Simulation summary

Formula & Space group & System & Theory & Remark & Result \\
\hline
reaction (Cp)* → cyclo[CCHCHCHCH]* + H* on Rh(111) precovered with 4.0 CO per nm² & - & supercell area of 1.01 nm² & r2SCAN+rVV10//rev-vdW-DF2 & the same calculation in rev-vdW-DF2 missed its lab check on clean surfaces' barriers; the slab's lower magnetic state isn't used & activation barrier from the adsorbed reactant 1.26 eV; reverse activation barrier from the separately adsorbed products 0.46 eV; energy of the transition state less that on the clean surface, both relative to the gas -0.20 eV \\
individual Pt adatom on Cu(100) at +1.5% (tensile) in-plane biaxial strain & - & - & transition-state theory on RPBE with r2SCAN+rVV10's prefactor & not checked against measurements; the prefactor is assumed, and may be tenfold off & rate per path of exchange with a surface atom (25 °C) 610 s⁻¹; rate per path of exchange with a surface atom (100 °C) 52000 s⁻¹; rate per path of exchange with a surface atom (250 °C) 8.4e+06 s⁻¹; rate per path of exchange with a surface atom (400 °C) 1.4e+08 s⁻¹ \\
vacuum-separated ZrO2 (100) slab containing 8 cation planes and constructed from the tetragonal structure (space group P42/nmc) & - & orientation given for a 3.6 × 3.6 × 5.2 Å bulk cell, each surface carrying 1 adsorbed HF per 37 Å² & r2SCAN+rVV10 & not checked against measurements & spacing between cation layers 1 and 2 (counted from the surface, mean of both faces) 1.473 Å; spacing between cation layers 2 and 3 (counted from the surface, mean of both faces) 2.042 Å; spacing between cation layers 3 and 4 (counted from the surface, mean of both faces) 1.652 Å; spacing between cation layers 4 and 5 (counted from the surface, mean of both faces) 1.939 Å \\
chlorinated m-HfO2(-111) with 9.2 Cl/nm² & - & reaction Hf* + 4 Cl* + DME(g) → Hf vacancy + HfCl4(DME)(g) (DME = 1,2-dimethoxyethane) at a top Hf atom (originally bonded to 4 O and 3 Cl), 1.31 nm² supercell & HSE06-D3(BJ)//r2SCAN+rVV10 & not checked against measurements; includes the strain of a crowded layer; may include a rearrangement of the surface & overall reaction energy per atom removed 0.65 eV \\
a-Al2O3 (7.2 OH/nm²) & - & reaction O-H* + MoOCl4 → O-MoOCl3* + HCl at a full inhibitor layer of acetic acid (bound by AcOH + OH* → C2H3O2* + H2O; 5.4 per nm²), less one molecule per cell,, 10 Pa gas pressure, 1.11 nm² cell & transition-state theory on HSE06-D3(BJ)//r2SCAN+rVV10 & not checked against measurements; a surface atom is drawn up, over an unknown barrier; an unconfirmed saddle; one patch of a glass that a learned potential made; the reference layer relaxed to a lower form; the slab has a lower form; with estimated vibrations & log10 of the net rate per site in s⁻¹, ignoring competing reactions (250 °C) -6.9; log10 of the net rate per site in s⁻¹, ignoring competing reactions (400 °C) -5.3; log10 of the net rate per site in s⁻¹, ignoring competing reactions (550 °C) -4.2 \\
one Ag atom on free-standing graphene with a single C vacancy whose 3 rim atoms are replaced by N & - & where it lands & r2SCAN+rVV10 & this method missed its lab check & distance from the sheet's mid-plane 1.80 Å \\
bare Ru(0001) vs. methylated amorphous SiO2 standing in for SiOCH, σ(Si-CH3) = 2.8 nm⁻², σ(OH) = 1.4 nm⁻² & - & initial uptake of bis(ethylcyclopentadienyl)ruthenium after the inhibitor 1,2,4-triazole (100 Pa; a layer with a one-molecule gap in each cell wherever it stays), p_precursor = 10 Pa & transition-state theory on r2SCAN+rVV10 (no better than guessing on published processes) & this method missed its lab check on sticking probabilities; first steps on ideal surfaces, not a film's selectivity; one patch of a glass that a learned potential made; the limits are for a further step that takes 1 s or no time; the slab may have a lower form; this approach missed its lab check on selectivity; uptake on Ru(0001) may be too high; uptake on SiOCH may be too high & lower limit of log10 of the uptake rate on Ru(0001) over that on SiOCH (150 °C) 18.8; upper limit of log10 of the uptake rate on Ru(0001) over that on SiOCH (150 °C) 22.8 \\
otherwise H-covered Si(001)-2×1 with rebonded SB steps & - & reaction BCl3(g) → BCl2* + Cl* (dissociative adsorption) at two neighbouring rebonded atoms at a step's foot (bare Si and bare Si), 4.73 nm² cell & RPBE//r2SCAN+rVV10 & not checked against measurements & reaction energy (from the separated reactants to the product) -1.94 eV \\
SiO2(101) (α-cristobalite) with a surface hydroxyl density of 4.9 nm⁻² in the form of single silanols & - & etch step (*NH)2(*O)SiF + H(g) → (*NH)(*O)SiHF + *NH• (H• breaking the Si-N back bond, from the Si side; NH in place of two of the site's O neighbours), 1.63 nm² supercell & r2SCAN+rVV10 & - & zero-point correction to the activation barrier (from the adsorbed state) 0.12 eV; zero-point correction to the transition-state energy (relative to the separated reactants) 0.15 eV; zero-point correction to the adsorption energy before reaction 0.03 eV \\
organosilicate glass (SiCOH) with one methyl group to each Si (modelled as Si22C22O33H66) & - & one He atom, at one cell's lowest site, centred 2.73 Å from the nearest atom of the undisturbed glass, closest contact He to H 2.74 Å & PBE0-D3(BJ) on r2SCAN+rVV10 geometries & not checked against measurements; the glass is a bond-switching model & solution energy (from the free gas, negative if bound) -0.04 eV \\
scission of surface-bound Mo(CO)2(NO) into surface-bound Mo(CO)2 and NO on Mo(321) & - & - & rev-vdW-DF2 & this method missed its lab check; the saddle has no imaginary mode on a rigid slab & activation barrier from the adsorbed reactant 0.73 eV \\
hexagonal gallium nitride & - & defect pair of substitutional oxygen on the nitrogen site and substitutional phosphorus on the nitrogen site, charge +1, atom: P with 4 Ga at 2.20 to 2.21 Å, part of the defect & r2SCAN ΔSCF & such values missed their lab check, which had only other elements & core-level P 2p binding-energy shift (relative to P on Ga's site at charge +2) -5.65 eV; initial-state part of the P 2p shift (relative to P on Ga's site at charge +2) -5.20 eV; final-state (screening) part of the P 2p shift (relative to P on Ga's site at charge +2) -0.45 eV \\
gas-phase reaction CF2CCHC(CF2)OH → CF2CCCCF2 + H2O & - & - & rev-vdW-DF2//PBE0-D3(BJ) & not checked against measurements & reaction enthalpy at 298 K 106.2 kJ/mol \\
ferroelectric o-phase (Pca21) ZrO2 (001) layer between two grounded Mo (110) contacts & - & monodomain film of 8 cation layers, body-centered cubic molybdenum strained to match it, abrupt interfaces, cubic fluorite as the nonpolar reference & r2SCAN+rVV10 & not checked against measurements & out-of-plane electric field in the film (negative if it opposes the polarization) -1.1 MV/cm \\
a shorted capacitor of tetragonal (P4mm) BaTiO3 (001) between SrO-ended SrRuO3(001) electrodes & - & 9 cation planes thick, ending in TiO2, cubic perovskite SrRuO3 strained to fit the film, abrupt single-domain model, polarity named as it started, planes counted from the interface that the polarization points away from & r2SCAN+rVV10 & not checked against measurements; the film lost most of its polarization as it relaxed & mean cation Bader charge in cation plane 1 2.30 e; mean cation Bader charge in cation plane 2 1.56 e; mean cation Bader charge in cation plane 3 2.31 e; mean cation Bader charge in cation plane 4 1.56 e; mean cation Bader charge in cation plane 5 2.31 e; mean cation Bader charge in cation plane 6 1.56 e \\
ruthenium & P6_3/mmc & monovacancy & PBEsol + transition-state theory with r2SCAN vibrations & the same calculation in r2SCAN missed its lab check on diffusion in compounds, but not in pure metals & log10 of the defect's own diffusion coefficient in cm²/s at 300 °C (along c) -22.4 \\
gaseous TiCl3(NH3) & - & name: amminetrichlorotitanium & ωB97X-D3(BJ) & - & zero-point energy 1.150 eV; highest harmonic wavenumber 3607 cm-1 \\
amorphous indium gallium zinc oxide with an atomic ratio of In:Ga:Zn = 1:3:2 & - & Ga atom (with a share of the trapped electrons; neighbours O at 1.90, 1.92 and 1.93 Å; nearest metal Ga at 2.57 Å; 1.55 Å from the defect) at an O vacancy (charge 0; the missing O was bonded to 2 Ga and 1 Zn; nearest metals Ga at 1.5 Å, Ga at 1.8 Å, Zn at 2.7 Å, Ga at 3.4 Å and Zn at 3.5 Å) & HSE06 ΔSCF on r2SCAN geometries & not checked against measurements; a learned potential made the glass & core-level Ga 2p binding-energy shift (relative to its element's mean in the defect-free film) -0.30 eV \\
a-InGaZnO4 model prepared by cooling at 270 K/ps & - & O atom (bonded to 1 In and 3 Zn; 3.60 Å from the defect) at an O vacancy holding one H (charge -1; as H on metal; the missing O was bonded to 1 In and 2 Ga; nearest metals Ga at 1.7 Å, Ga at 1.8 Å, In at 2.5 Å, Ga at 3.4 Å and Zn at 3.4 Å) & r2SCAN & not checked against measurements; a learned potential made the glass; metals trap two of the electrons, and in HSE06 such forms are almost never as stable as charge +1; includes a lasting rearrangement of the glass; without the cell's charged background, about 0.2 eV higher per unit of positive charge; with the core hole its sign may differ & initial-state O 1s binding-energy shift (relative to its element's mean in the defect-free film) -0.22 eV; initial-state O 1s binding-energy shift (relative to the same atom without the defect) -0.03 eV \\
bare C54-TiSi2(001) slab & - & reaction SiMe2(NMe2)2 → C6H17N2Si* + H* (by C-H scission; SiMe2(NMe2)2 = bis(dimethylamino)dimethylsilane), 10 Pa gas pressure, 1.57 nm² cell & transition-state theory on optB88-vdW//r2SCAN+rVV10 & r2SCAN+rVV10 missed its lab check on sticking probabilities; the slab has a lower form & Arrhenius activation energy of the reaction from the adsorbed state (250 °C) 0.81 eV; log10 of the rate constant of the reaction from the adsorbed state in s⁻¹ (250 °C) 4.2; log10 of the reaction probability per collision (250 °C) -3.6 \\
Pt substituting for one Ti atom at a depth of 4.5 Å in Ti(0001) & - & - & BEEF-vdW on rescaled rev-vdW-DF2 geometries & the same calculation in rev-vdW-DF2 missed its lab check on pure metals; magnetic, but relaxed without spin & substitution energy (Pt taken from solid Pt, Ti returned to solid Ti) -1.68 eV \\
gaseous TiF2(NH3)⁺ & - & doublet, cation of: amminedifluorotitanium & ωB97X-D3(BJ) & - & Ti-F distance (center to ligand) 1.744 Å; Ti-N distance 2.166 Å; F-Ti-F angle 134 degrees; F-Ti-N angle 104 degrees \\
Ti adatom on free-standing 1H-phase MoS2 monolayer under 2% biaxial tension with a top-face and a bottom-face S vacancy placed as close as possible & - & relaxed adsorption geometry & r2SCAN+rVV10 & this method missed its lab check & distance from the sheet's mid-plane 1.75 Å \\
the gas-phase dissociative electron attachment e⁻ + RuF5 → RuF4⁻ + F & - & - & B2GP-PLYP-D3(BJ)//ωB97X-D3(BJ) & not checked against measurements & thermochemical threshold energy at 0 K -1.84 eV \\
tantalum dihydride & Fm-3m & r2SCAN-optimized geometry & r2SCAN + Boltzmann transport with a constant mean free path & this method missed its lab check & apparent carrier density from the size of the mean Hall coefficient at 295 K 3.65 ×10²² cm⁻³; Hall mobility at 295 K per nm of mean free path 2.33 cm²/(V s) \\
free-standing α-PbO2-type (Pbcn) GeO2(001) slab with 4 cation layers & - & hkl relative to a 4.3 Å × 5.3 Å × 4.8 Å cell, unpassivated & r2SCAN+rVV10 & the same calculation in HSE06 missed its lab check; it may have no barrier to the lower form; only metastable; the k-mesh can miss a band edge & ionisation energy (from the bulk band edge, mean of both faces) 8.69 eV \\
Mg-doped m-Hf0.5Zr0.5O2 (P21/c), 3.12 cat% Mg, with 1.56% compensating O vacancies & - & in-plane lattice fixed to the polar phase's (111) plane at -1% biaxial strain, most stable orientation of this phase, one Zr16Hf15MgO63 special quasirandom structure & PBEsol & not checked against measurements; the monoclinic phase is strongly distorted & mean static permittivity (at fixed strain) 23.5; static permittivity normal to the film (at fixed strain, with its long axis at about 55° to the film's normal, its twofold axis at about 55° to the film's normal and the normal within its acute angle) 21.7; mean optical permittivity 5.05; lowest principal static permittivity (at fixed strain) 16.9; middle principal static permittivity (at fixed strain) 22.5; highest principal static permittivity (at fixed strain) 31.0 \\
gaseous PEt⁻ & - & doublet, anion of: ethylphosphorus & ωB97X-D3(BJ) & - & zero-point energy 1.743 eV; lowest harmonic wavenumber 238 cm-1; highest harmonic wavenumber 3111 cm-1 \\
gas-phase dissociative ionization e⁻ + AsH2Ph → AsH2⁺ + Ph + 2 e⁻ & - & - & PBE0-D3(BJ)//ωB97X-D3(BJ) & not checked against measurements & thermochemical threshold energy at 0 K 12.54 eV \\
amorphous indium gallium zinc oxide with an atomic ratio of In:Ga:Zn = 10:1:1 & - & In atom (bonded to 5 O and 1 H; to 6 O without the defect; 2.19 Å from the defect) at interstitial H (charge -1; as H on metal; nearest metals In at 1.9 Å, In at 2.2 Å, In at 2.6 Å, In at 3.2 Å and In at 3.3 Å) & r2SCAN & such values missed their lab check, which had only other elements; a learned potential made the glass; usually not the lowest form at this charge & quadrupole coupling C_Q of ¹¹⁵In -255 MHz; field-gradient asymmetry η 0.68 \\
gas-phase insertion Pt(CH3)3Cp + SiH2 → Pt(SiH2CH3)(CH3)2Cp & - & - & PW6B95-D3(BJ)//ωB97X-D3(BJ) & the same calculation in ωB97M-V missed its lab check on activation energies & activation enthalpy at 298 K (from separated reactants, singlet path) -15.9 kJ/mol \\
N_O in amorphous In-Ga-Zn-O (In:Ga:Zn = 5:1:3) & - & defect charge 0, one N–Ga bond (1.90 Å) and two N–Zn bonds (1.91, 1.93 Å) & r2SCAN & a learned potential made the glass & Bader charge of that N -1.17 e \\